{"formula": "amorphous In-Ga oxide (In:Ga = 2:1)", "case": "Ga atom (bonded to 4 O; 3.08 Å from the defect) at interstitial H (charge +1; as a hydroxyl; nearest metals Ga at 2.6 Å, In at 2.7 Å, In at 2.8 Å, In at 2.8 Å and Ga at 3.1 Å)", "xc": "HSE06 on r2SCAN geometries", "remark": "such values missed their lab check; a learned potential made the glass", "quadrupole coupling C_Q of ⁷¹Ga [MHz]": 8.2}